We ran r2SCAN on Sr2ZrTiO6 (I4/m) (-0.75% uniaxial strain along [110]) and found that its strain energy per atom is 0.686 meV/atom and its stress along the uniaxial loading direction (positive for tension) is -2.043 GPa.